Simulation summary

We ran B3PW91 on RbTlGeCl5Br (space group Imm2) and found that its energy of mixing from Rb2GeCl5Br and Tl2GeCl5Br in the I4mm structure is 0.726 meV/atom.